{"formula": "bare β-Si3N4(0001)", "case": "band of the N-C stretch of CH3 bonded to N (mixed with the N-C stretch of CH2 bonded to C and N; the higher in wavenumber of 2 such; one mode per cell) at the reacting site after the step Hf(NEtMe)4 → Hf(NEtMe)3* + NEtMe*, 1.5 nm² cell", "xc": "r2SCAN+rVV10", "remark": "the product may have lower forms", "d_avg of the bonds involved in the stretching mode [Å]": 1.455, "longitudinal interatomic force constant (Cartesian IFC) of the bond [eV/Å²]": 20.1, "relative contribution of the named vibration to the band [%]": 26}
{"formula": "amorphous SiO2 with 4.1 OH per nm²", "case": "band of the O-H stretch of hydrogen-bonded OH bonded to Si (the higher in wavenumber of 2 such; one mode per cell) at the reacting site before the step O-H* + SiMe3(OEt) → O-SiMe2(OEt)* + CH4, 1.5 nm² cell", "xc": "r2SCAN+rVV10", "remark": "one small patch, and a learned potential made the glass", "d_avg of the bonds involved in the stretching mode [Å]": 0.972, "longitudinal interatomic force constant (Cartesian IFC) of the bond [eV/Å²]": 44.4, "H···O hydrogen bond distance [Å]": 1.90}
{"formula": "Si(100)-(2×1), with one H on each dimer atom", "case": "band of the Si-H stretch of SiH bonded to three Si (5 modes per cell) at the reacting site before the step Si-H* + MoOCl4 → Si-MoOCl3* + HCl, 1.2 nm² cell", "xc": "DFT-PBEsol", "d_avg of the bonds involved in the stretching mode [Å]": 1.506}
{"formula": "Ru(0001) with hcp-site O at one-quarter-monolayer coverage in a (2×2) arrangement", "case": "band of the antisymmetric Ru-O stretch of O bonded to C and three Ru (one mode per cell) at the reacting site after the step MeOH → OMe* + H* (MeOH dissociates at a bond to H), 1.0 nm² cell", "xc": "r2SCAN+rVV10", "remark": "the product may have lower forms", "d_avg of the bonds involved in the stretching mode [Å]": 2.135, "longitudinal interatomic force constant (Cartesian IFC) of the bond [eV/Å²]": 5.4, "relative contribution of the named vibration to the band [%]": 54}